| formula | space group | case | method | remark | result |
|---|---|---|---|---|---|
| Mg_3 on graphene | - | lowest-energy isomer identified, without surface reaction | r2SCAN+rVV10 | this method missed its lab check | cluster binding energy per atom vs. separated adatoms on the surface (positive = bound) 0.20 eV; ΔE for detaching one adatom to infinite separation on the surface 0.50 eV; formation energy per atom relative to the bulk metal 1.48 eV; mean adsorption energy per atom relative to free atoms (positive = exothermic) 0.34 eV |
| reaction Al(C2H5)3* → Al(C2H5)2* + C2H5* on Al/Ni-terminated NiAl(110) precovered with 6.4 CO per nm² | - | lateral cell area: 0.94 nm² | RPBE//rev-vdW-DF2 | the saddle has no imaginary mode on a rigid slab; the reactant is unbound in this method, so this means little | activation energy from the adsorbed reactant 1.24 eV |
| adsorbed CH3CNC(CH2)CH2 on Al-terminated θ-CuAl2(001) | - | - | rev-vdW-DF2 | this method missed its lab check | energy of formation from CH4(g), NH3(g) and H2(g) 4.26 eV |
| monoclinic ZrO2 | P21/c | Ru on Zr's site, net spin 2 μB at charge 0 and 1 μB at charge -1 | HSE06 hybrid DFT | - | ΔQ (0/-1) 1.41 amu^½ Å; largest single-atom relaxation between charge states 0 and -1 0.13 angstrom |
| reaction hfac* + HI* → Hhfac* + I* on Rh(111) | - | Hhfac: hexafluoroacetylacetone (enol), hfac: hexafluoroacetylacetonate | harmonic transition-state theory on optB88-vdW//rev-vdW-DF2 | the same calculation in rev-vdW-DF2 missed its lab check on barriers | log10 of the reverse rate constant in s⁻¹ at 300 °C, per site at unit coverages -1.2 |
| isolated Ne⁰–Ru⁰ atom pair | - | lowest electronic state located, positive if the negative end points away from Ru | scalar-relativistic r2SCAN | - | net electric dipole at a pair distance of 0.5 Å -0.51 D; net electric dipole at a pair distance of 0.6 Å 0.12 D; net electric dipole at a pair distance of 0.7 Å -0.67 D; net electric dipole at a pair distance of 0.8 Å -2.06 D; net electric dipole at a pair distance of 0.9 Å -3.09 D; net electric dipole at a pair distance of 1 Å -3.40 D |
| dicobalt hexacarbonyl tert-butylacetylene adsorbed on bare bixbyite In2O3(111) | - | coverage 0.56 per nm², intact | r2SCAN+rVV10 | at best metastable, as a reacted form is lower in r2SCAN+rVV10; a bond of the surface opens | surface distortion energy 2.31 eV; deformation energy of the adsorbate 2.57 eV; adsorbate-surface interaction energy E_int at the adsorbed geometry -6.65 eV; nonlocal dispersion contribution to the adsorption energy -0.89 eV |
| Ca2Ni3Ge2 (calcium nickel germanide) | Pmma | r2SCAN-relaxed structure, b < c < a | LAK | - | average carrier speed at the Fermi level 3.44 ×10⁵ m/s |
| an isolated pair of neutral Cl and Kr atoms | - | lowest electronic state found, relative to the separate atoms | scalar-relativistic ωB97M-V | not checked against measurements | potential energy of interaction with the atoms 1.8 Å apart 6.420 eV; potential energy of interaction with the atoms 2 Å apart 3.001 eV; potential energy of interaction with the atoms 2.2 Å apart 1.319 eV; potential energy of interaction with the atoms 2.4 Å apart 0.533 eV; potential energy of interaction with the atoms 2.6 Å apart 0.184 eV; potential energy of interaction with the atoms 2.8 Å apart 0.038 eV |
| loss of one Cl atom from adsorbed MoO2Cl2 to the Mo(110) surface, leaving MoO2Cl* and Cl*, at an oxygen precoverage of 6.2 atoms per nm² | - | lateral cell area: 1.12 nm² | r2SCAN+rVV10//rev-vdW-DF2 | the same calculation in rev-vdW-DF2 missed its lab check on clean surfaces' barriers; the layer rearranges into a higher form than its reference, and a lower one may exist; an adsorbed state may be short-lived; it may split as it lands; no saddle, and the path may rise further | maximum energy along the proposed reaction path, relative to the adsorbed reactant 0.03 eV |
| gaseous CH2NMe2 | - | name: dimethylaminomethyl radical | CCSD(T)//ωB97X-D3(BJ) | the ion is at best metastable | adiabatic electron affinity EA_ad -0.21 eV |
| ion-pair production in the gas phase (e + GaCl2Br → GaClBr⁺ + Cl⁻ + e) | - | - | r2SCAN-D4//ωB97X-D3(BJ) | not checked against measurements | thermochemical threshold E_th(0 K) 8.56 eV |